compound  symmetry  theory  result
TbMoO4F  P21/c  r²SCAN  V_zz(Mo) 5.59 ×10²¹ V/m²; EFG asymmetry parameter η at the Mo site 0.77; absolute value of the nuclear quadrupole coupling constant of molybdenum 2.97 MHz; Mo NQR frequency ν_NQR (highest line) 0.817 MHz; V_zz(F) -2.60 ×10²¹ V/m²; EFG asymmetry parameter η at the F site 0.76
BaSn2O3  C2/m, monoclinic  r²SCAN+rVV10  crystal density 5.98 g/cm^3